Calculated properties

Crystal	Symmetry	Functional	Density of states at the Fermi level [per eV per atom]
Cu3Au-type Pt$_{3}$Cr	-	r2SCAN	1.24
Cr$_{3}$YBa$_{2}$O$_{8}$	P4/mmm	r2SCAN+U	0.12
Ir$_{2}$BaP$_{2}$	C2/c	r2SCAN	0.26
Cu$_{2}$Ca$_{3}$Ge$_{2}$	Pbcm	r2SCAN	0.086
Ga$_{4}$Ag$_{2}$Sr$_{3}$	C2/m	r2SCAN	0.46
Sn2AsSe4	Cc	r2SCAN+rVV10	0.12
ZnSr$_{3}$Ge$_{2}$	Pnma	r2SCAN	0.32
RhMo$_{5}$Nb$_{6}$	Immm	r2SCAN	0.55
CuPt$_{3}$Sr$_{2}$Si$_{4}$	P-4m2	r2SCAN	0.41
NiMnScP$_{2}$	I-4m2	r2SCAN	0.32
In$_{2}$Pd$_{3}$Ba	P6/mmm	r2SCAN	0.26
AlPdIrHf	F-43m	r2SCAN	0.50